Calculated properties

Task: estimate the one-shot HSE06 on r2SCAN+rVV10 orbitals and geometries result for a free-standing (011) film of 8 cation layers cut from polar orthorhombic (Pca21) Hf0.5Zr0.5O2 (polar axis c, Hf and Zr in alternate planes, with 1 × (O added as a peroxide) on each face per 37 Å² cell, faces named by its polarization as cut) (remark: not checked against measurements; the film left that phase as it relaxed, and what it became depends on the search; the bare film is only metastable).
Answer: adsorption energy per O atom as peroxide, relative to the bare film and O2 (negative if favorable) -0.670 eV

Q: What does one-shot HSE06 on r2SCAN+rVV10 orbitals and geometries give for an antipolar o-HfO2 (100) film (Pbca, freestanding, 6 cation layers thick) (indexed on a 10.0 × 5.2 × 5.0 Å cell, with 3 H2O taken up on each face per 26 Å² cell) (remark: the same calculation in r2SCAN+rVV10 missed its lab check; the bare film is only metastable)?
A: The ΔE_ads per H2O vs. the bare slab (exothermic if negative) is -1.225 eV.

Q: What does one-shot HSE06 on r2SCAN+rVV10 orbitals and geometries give for a free-standing (010) film of 6 cation layers cut from antipolar orthorhombic (Pbca) ZrO2 (indexed on a 10.1 × 5.3 × 5.1 Å cell, with 5 H2O taken up on each face per 51 Å² cell) (remark: the same calculation in r2SCAN+rVV10 missed its lab check; the bare film is only metastable)?
A: The ΔE_ads per H2O vs. the bare slab (exothermic if negative) is -1.063 eV.